Calculated properties

amorphous Al$_{20.6}$Hf$_{12.5}$Ti$_{3.7}$O$_{63.2}$ was studied in r²SCAN+rVV10 (remark: a learned potential made the glass), where its Cahill-Pohl minimum thermal conductivity at 300 K equals 1.2 W/m-K, its κ$_{min}$ (Cahill-Pohl, high-T limit) equals 1.4 W/m-K, its longitudinal wave velocity equals 5.96 km s⁻¹ and its transverse sound velocity v$_t$ equals 3.15 km s⁻¹. amorphous SiN (3.029 g/cc) was studied in r²SCAN+rVV10 (remark: a learned potential made the glass), where its Cahill-Pohl minimum thermal conductivity at 300 K equals 1.6 W/m-K, its κ$_{min}$ (Cahill-Pohl, high-T limit) equals 2.4 W/m-K, its longitudinal wave velocity equals 10.0 km s⁻¹ and its transverse sound velocity v$_t$ equals 5.82 km s⁻¹.